DFT results

Calculations on Ga3InP2Sb2 in R3m, rhombohedral (+1.5% shear strain between [11-20] and [1-100]) with LDA yield an energy relative to the unstrained cell of 0.654 meV/atom and a shear stress of 0.558 GPa.
Calculations on Cd2CaCs2S4 in C2/m, monoclinic (+2.4% uniaxial strain along [100], other dimensions held) with r²SCAN yield an energy relative to the unstrained cell of 2.362 meV/atom and a uniaxial stress, positive in tension of 1.044 GPa.
With MACE-MPA-0 (machine-learned potential), we obtain for SiGe3O8 in P-4, tetragonal (-2.4% biaxial strain in the (001) plane) an energy relative to the unstrained cell of 2.169 meV/atom and a mean in-plane stress, positive in tension of -0.847 GPa.
With LDA, we obtain for PbSnGe2Si8 in P1, triclinic (+2.4% biaxial strain in the (010) plane, other dimensions held) an energy relative to the unstrained cell of 14.80 meV/atom and a mean in-plane stress, positive in tension of 4.261 GPa.
Calculations on A15 Nb3Ge in Pm-3n (+1.5% uniaxial strain along [001]) with r²SCAN (remark: doubtful) yield an energy relative to the unstrained cell of -1.728 meV/atom.
Calculations on AlSiP in P3m1, trigonal (-4.5% biaxial strain in the (0001) plane) with r²SCAN yield an energy relative to the unstrained cell of 58.65 meV/atom and a mean in-plane stress, positive in tension of -10.80 GPa.
With PET-OMAD-S (machine-learned potential), we obtain for Ta2Zr2SiGe in Imma, orthorhombic (+2% biaxial strain in the (001) plane, other dimensions held) an energy relative to the unstrained cell of 14.35 meV/atom and a mean in-plane stress, positive in tension of 6.225 GPa.
Calculations on Sc2MoAl2Ga in C2/m (+1.8% shear strain between [010] and [100]) with PET-OMAD-S (machine-learned potential) yield an energy relative to the unstrained cell of 1.191 meV/atom and a shear stress of 1.213 GPa.
Calculations on wolframite-type VInO4 in P2/c, monoclinic (-3% biaxial strain in the (001) plane) with MACE-MPA-0 (machine-learned potential) yield an energy relative to the unstrained cell of 16.95 meV/atom and a mean in-plane stress, positive in tension of -8.329 GPa.
Calculations on GaNbO4 in C2/m (+3% biaxial strain in the (010) plane) with r2SCAN+rVV10 yield an energy relative to the unstrained cell of 19.94 meV/atom and a mean in-plane stress, positive in tension of 7.978 GPa.
With HSE, we obtain for CaSn2S3 in I4/mmm (+1.5% uniaxial strain along [100]) an energy relative to the unstrained cell of 1.331 meV/atom and a uniaxial stress, positive in tension of 1.169 GPa.
With r²SCAN, we obtain for Cu2SrO2 in I41/amd, tetragonal (+1% biaxial strain in the (001) plane) an energy relative to the unstrained cell of 0.646 meV/atom and a mean in-plane stress, positive in tension of 0.911 GPa.
With r²SCAN, we obtain for AlB4N3P2 in R3m (-3% biaxial strain in the (0001) plane, other dimensions held) an energy relative to the unstrained cell of 31.60 meV/atom and a mean in-plane stress, positive in tension of -19.32 GPa.
With r²SCAN, we obtain for rock-salt SrO in Fm-3m (+0.8% biaxial strain in the (001) plane) an energy relative to the unstrained cell of 1.370 meV/atom and a mean in-plane stress, positive in tension of 1.563 GPa.
With PET-OMat-S (machine-learned potential), we obtain for AlGa2PSb2 in P3m1, trigonal (-2% biaxial strain in the (10-10) plane) an energy relative to the unstrained cell of 7.570 meV/atom and a mean in-plane stress, positive in tension of -2.273 GPa.
With LDA, we obtain for In4GaP2Sb3 in R3m (+2% biaxial strain in the (0001) plane) an energy relative to the unstrained cell of 7.881 meV/atom and a mean in-plane stress, positive in tension of 2.124 GPa.
Calculations on MgAl2O4 spinel in Fd-3m (+1.2% uniaxial strain along [111]) with r2SCAN+D3(BJ) yield an energy relative to the unstrained cell of 1.552 meV/atom and a uniaxial stress, positive in tension of 4.440 GPa.
Calculations on Ga6InP7 in R3m, rhombohedral (-1% biaxial strain in the (0001) plane) with GFN1-xTB (tight binding) yield an energy relative to the unstrained cell of 2.164 meV/atom and a mean in-plane stress, positive in tension of -1.533 GPa.
Calculations on SnHfO4 in Cmmm, orthorhombic (-4.5% biaxial strain in the (001) plane) with PET-OMAD-S (machine-learned potential) yield an energy relative to the unstrained cell of 54.55 meV/atom and a mean in-plane stress, positive in tension of -16.42 GPa.
With LDA, we obtain for MoV2Te6 in C2/m, monoclinic (-0.75% uniaxial strain along [010]) an energy relative to the unstrained cell of 0.537 meV/atom and a uniaxial stress, positive in tension of -0.886 GPa.
With GGA-PBEsol, we obtain for AlAsO4 in I-4, tetragonal (+3% biaxial strain in the (001) plane, other dimensions held) an energy relative to the unstrained cell of 3.895 meV/atom and a mean in-plane stress, positive in tension of 1.264 GPa.
Calculations on SnSi3Ge6 in Cm, monoclinic (+3.38% shear strain between [010] and [100]) with GGA-PBEsol yield an energy relative to the unstrained cell of 3.105 meV/atom and a shear stress of 1.283 GPa.
Calculations on Zn3MgHg2S6 in Cm, monoclinic (+6.75% shear strain between [001] and [010]) with r²SCAN yield an energy relative to the unstrained cell of 6.944 meV/atom and a shear stress of 1.496 GPa.
Calculations on fcc Ca in Fm-3m (+3% uniaxial strain along [111], other dimensions held) with MACE-MPA-0 (machine-learned potential) yield an energy relative to the unstrained cell of 4.371 meV/atom and a uniaxial stress, positive in tension of 1.071 GPa.